First-principles data

r2SCAN+rVV10+SOC gives a freestanding sheet of PbAt2 (bilayer, 0° twist, At over deeper-lying At) an electron affinity (EA) of 4.29 eV. DFT (r2SCAN) predicts that ordered Y3Hf0.5Ti0.5O in Pmma (2/2 SL) has a calculated band gap Eg of 0.00 eV. hybrid DFT (HSE06) gives Zn2GaMg in C2/m a mean atomic volume of 17.2 Å^3/atom. r2SCAN+D3(BJ) gives ordered Hf0.25Zr0.25Ti0.5Te2 in P2/m (1/1 SL) a ΔEf of -0.91 eV per atom. TM predicts that LaAg2AlIn in I4mm (1 + 1 superlattice) has an average DOS within approximately ±0.4 eV of the Fermi level of 0.618 states/eV per atom. DFT (r2SCAN) gives BaSrHgSn in P4/mmm (1 + 1 superlattice) a mean atomic volume of 34.9 Å^3/atom. DFT (r2SCAN) predicts that L12 TaCo3 has an average DOS within approximately ±0.4 eV of the Fermi level of 0.826 states/eV per atom. DFT (LDA) predicts that Pd6SnPb in Fm-3m (1/1 SL) (remark: doubtful: it includes the strain energy of another functional's geometry) has a ΔEf of -0.40 eV per atom. DFT (r2SCAN) gives Sc2NiRuGa2 in Pmma (1 + 1 superlattice) a Ni–neighbour distance averaged over the 12 closest atoms of 2.762 Å. PET-OMat-S (machine-learned potential) predicts that ordered Ta0.5Nb0.5FeNi2 in P4/mmm (1/1 SL) has a Voigt–Reuss–Hill shear modulus of 100.5 GPa, a VRH Young's modulus of 254.7 GPa, an elastic stiffness coefficient c11 of 329.6 GPa, an elastic stiffness coefficient c12 of 52.72 GPa, an elastic stiffness coefficient c13 of 143.2 GPa and an elastic stiffness coefficient c33 of 322.0 GPa. hybrid DFT (HSE06) gives Ag2SnAsS4 in P1 a calculated band gap Eg of 0.00 eV. WC gives NaFeF3 in Cmcm a magnetic moment per atom of 0.80 μB/atom. DFT-PBEsol predicts that RuBC in Pmm2 (1 + 1 superlattice) has a ΔEf of 0.36 eV per atom. hybrid DFT (HSE06) gives ordered NaSrZn0.5Hg0.5Bi in P-4m2 (1/1 SL) a calculated band gap Eg of 0.41 eV. DFT (r2SCAN) predicts that RbCuC2 in P4/mmm has an electron effective mass of 0.48 m_e. WC predicts that TiSnS4 in I-4 (1 + 1 superlattice) has an electron effective mass of 0.67 m_e. DFT-PBEsol predicts that ordered TiSe0.5S0.5 in P-3m1 (4/4 SL) has an average DOS within approximately ±0.4 eV of the Fermi level of 0.599 states/eV per atom. DFT (r2SCAN) gives VIr3 in Pm-3m an average DOS within approximately ±0.4 eV of the Fermi level of 0.595 states/eV per atom. DFT-PBEsol gives VC in P63/mmc a ρ_calc of 5.759 g/cm3, a mean NN distance of 2.085 Å, a unit-cell edge length a of 2.839 Å, a lattice constant c of 10.40 Å and a V–neighbour distance averaged over the 6 closest atoms of 2.092 Å. When VC (cubic, Fm-3m) is measured, the density is 5.649 g/cm³. WC predicts that ordered MnFe2Si0.5Ge0.5 in P4/mmm (1/1 SL) has a ΔEf of -0.21 eV per atom. PET-MAD-S 1.6 (machine-learned potential) predicts that ordered BaAl0.5Ga0.5SnH in P3m1 (1/1 SL) has a Voigt–Reuss–Hill shear modulus of 29.96 GPa, a VRH Young's modulus of 72.66 GPa, an elastic stiffness coefficient c11 of 99.49 GPa, an elastic stiffness coefficient c12 of 19.21 GPa, an elastic stiffness coefficient c13 of 26.07 GPa and an elastic stiffness coefficient c33 of 51.68 GPa. DFT (r2SCAN) gives LaAlSe2 in Pm a Debye temperature (elastic) of 304.8 K. DFT (r2SCAN) predicts that NbW5 in C2/m has a ΔEf of -0.04 eV per atom. DFT-PBEsol predicts that VMoMnGe in F-43m (remark: not the ground state; doubtful) has a maximum atom-resolved spin moment of 0.926 Bohr magnetons.